trigonal Co-Cu-Sn compound CoCuSn2 in P-3m1, -0.5% biaxial strain in the (11-20) plane
functional: DFT-r2SCAN
volume: 18 Å³ per atom

hexagonal Mn-Bi compound MnBi in P63/mmc
functional: PET-OMat-S (machine-learned potential)
volume: 23 Å³ per atom